SnSi3 (space group P-4m2), at 2 GPa | r2SCAN | wavenumber of the lowest-lying optical phonon at the Brillouin zone centre (negative if imaginary) 102.7 1/cm | average lattice thermal conductivity at 300 K 63.88 W/mK | lattice contribution to the thermal conductivity normal to the c axis at 300 K 70.56 W/mK | κL,c(300 K) 50.50 W/mK | average κL at 300 K (isotopically pure) 71.91 W/mK